MnFe$_2$Co (space group I4/mmm)
functional: HISS
remark: doubtful: it relaxed to a cell whose proportions differ from the given one's by over 8%
calculated E$_{gap}$: 0.00 eV

Ge$_3$Pb$_3$C$_4$ (space group R3m)
functional: SevenNet-l3i5 (machine-learned potential)
remark: doubtful: it relaxed to a cell whose proportions differ from the given one's by over 8%
stiffness matrix element C11: -61.96 GPa
stiffness matrix element C12: 235.6 GPa
stiffness matrix element C13: 42.74 GPa
stiffness matrix element C33: 146.9 GPa
stiffness matrix element C44: -3.15 GPa

Zr2AuIn3 (space group R-3m)
functional: PET-OMat-S (machine-learned potential)
polycrystalline shear modulus in the Voigt-Reuss-Hill approximation: 49.98 GPa
Hill Young's modulus E$_H$: 128.6 GPa
stiffness matrix element C11: 152.0 GPa
stiffness matrix element C12: 50.62 GPa
stiffness matrix element C13: 79.03 GPa
stiffness matrix element C33: 200.6 GPa

YMn2O6 (space group P-31m)
functional: WC
N(E) within ~0.2 eV of E$_F$: 0.547 states/eV per atom
spin polarization ratio near the Fermi energy: 100 %
largest atomic spin magnetic moment: 2.262 μ_B